We ran r²SCAN+D3(BJ)-ATM on the (010) surface of Na2ZnPH [P21/m] (9.9 Å film) and found that its surface formation energy is 0.69 J m⁻². When the (11-20) surface of ScZn2 [P6/mmm] (8.6 Å film) is calculated with r²SCAN+rVV10, the computed bandgap is 0.00 eV. When a (110)-oriented FeCoAl2 surface [No. 225] (thickness t = 4.0 Å) is calculated with PBEsol, the nearest-neighbor distance averaged over all atoms is 2.500 Å, the slab thickness d between the centres of the outermost atoms is 2.682 Å and the closest atom–atom distance is 2.486 Å. When a (010)-oriented Sc2GaAlN4 surface [No. 12] (thickness t = 7.7 Å) is calculated with HISS, the CBM depth below vacuum is 2.19 eV. When Co substituting for Te in hexagonal GaTe [P63/mmc] (1 in 16) is calculated with r²SCAN+D3(BJ), the unit-cell edge length a is 4.051 Å, the c is 16.75 Å, the average distance from the dopant site to its 3 nearest neighbors is 2.416 Å and the change in cell volume per atom is -2.389 %. We ran r²SCAN on a (11-20)-oriented SrHSBr surface [No. 186] (thickness t = 7.0 Å) and found that its CBM depth below vacuum is 1.71 eV. We ran PBEsol on D03 Ta3W and found that its electronic DOS in a window of about ±0.2 eV centered on the Fermi energy is 1.017 states/eV per atom and its mean Fermi speed is 6.357 10⁵ m/s. When a neutral vacant Ba site (14-fold site) in Ba4SrGaAl5 [No. 187] (supercell of 33 atoms) is calculated with LDA, the electronic DOS in a window of about ±0.4 eV centered on the Fermi energy is 0.743 states/eV per atom. We ran PBEsol on PbCaZnS3 [No. 63] and found that its volume per atom is 22.5 A^3/atom. We ran HSE06 on Au substituting for Pt (site 3 of 4) in HfPt9Zn2 [P4/mmm] (1 in 18) and found that its energy of substitution is 0.36 eV. We ran r²SCAN+D3(BJ)-ATM+SOC on a sheet of SnPtS2Se2 [Cm] (4 layers) (remark: doubtful) and found that its CBM depth below vacuum is 4.62 eV. We ran r²SCAN+SOC on a neutral vacant S site (site 4 of 4) in ZrW2MoS8 [No. 8] (supercell of 24 atoms) (remark: doubtful: the average over energy may be far from the value at the Fermi level itself, and can even change the other way) and found that its electronic DOS in a window of about ±0.4 eV centered on the Fermi energy is 0.251 states/eV per atom.